Simulation summary

[HSE06 ΔSCF on r2SCAN geometries] amorphous Ga2O3, Ga atom (with a share of the trapped electrons; neighbours O at 1.84, 1.90 and 1.96 Å; nearest metal Ga at 2.46 Å; 4.71 Å from the defect) at an O vacancy holding one H (charge -1; as H on metal; the missing O was bonded to 3 Ga; nearest metals Ga at 1.7 Å, Ga at 1.8 Å, Ga at 2.5 Å, Ga at 3.0 Å and Ga at 3.7 Å) (remark: not checked against measurements; a learned potential made the glass; metals trap two of the electrons, and in HSE06 such forms are almost never as stable as charge +1; without the cell's charged background, about 0.2 eV higher per unit of positive charge): core-level Ga 2p binding-energy shift (relative to its element's mean in the defect-free film) = -0.47 eV
[optB88-vdW//r2SCAN+rVV10] amorphous SiO2 with 4.1 OH per nm², reaction O-H* + HfCl4 → O-HfCl3* + HCl, 1.45 nm² cell (remark: not checked against measurements; one patch of a glass that a learned potential made; the slab has a lower form): reaction energy (from the separated reactants to the adsorbed products) = -1.08 eV, reaction energy (from the separated reactants to the separated products) = -0.59 eV, desorption energy of the gaseous product = 0.49 eV
[DFT (LDA)] orthorhombic (oIII, Pca2_1) ZrO2 with 1.56% of its oxygen sites left vacant without charge compensation, mechanically free, Zr32O63 cell, lowest of the unconstrained pathways found for reversing the polarization of 32 formula units (remark: not checked against measurements; a path that begins at a vacancy wasn't tried): switching barrier = 36.3 meV per formula unit
[harmonic transition-state theory on optB88-vdW//rev-vdW-DF2] breakdown of CH3N(C)CH already adsorbed on rhodium (111) into CH3NCH* and adsorbed C (remark: the same calculation in rev-vdW-DF2 missed its lab check on barriers): log10 of the forward rate constant in s⁻¹ (200 °C) = 4.8, log10 of the forward rate constant in s⁻¹ (300 °C) = 6.2, log10 of the forward rate constant in s⁻¹ (400 °C) = 7.2, log10 of the backward rate constant in s⁻¹ (300 °C, per site at unit coverages) = 2.2
[r2SCAN+rVV10] fluorinated α-Al2O3(0001) with 15.3 F/nm², reaction Al* + DME(g) → Al(DME)* (DME = 1,2-dimethoxyethane) at a top Al atom (originally bonded to 3 O and 3 F), simulation cell with a 1.37 nm² cross-section parallel to the surface (remark: not checked against measurements; a state may be metastable): reaction energy of the ligand's uptake = 0.16 eV
[r2SCAN with HSE06 band edges] 4H-SiC, platinum on the silicon site, Wyckoff position 2b, coordinated by 4 C at an average distance of 1.89 Å, chemical potentials referenced to the elemental phases (Δμ_i = 0) (remark: not checked against measurements): formation energy with Fermi level in mid gap = 5.36 eV, most stable charge with Fermi level in mid gap = 0.00 e
[ωB97M-V//ωB97X-D3(BJ)] gas-phase dissociative ionization e⁻ + MoCl(OEt) → Mo(OEt)⁺ + Cl + 2 e⁻ (remark: not checked against measurements): thermochemical threshold energy at 0 K = 11.37 eV
[r2SCAN-D4//ωB97X-D3(BJ)] gas-phase DI channel e⁻ + GaCl2(NC4H8) → 2e⁻ + GaCl(NC4H8)⁺ + Cl, ligand: pyrrolidino (remark: not checked against measurements): thermochemical threshold energy at 0 K = 11.41 eV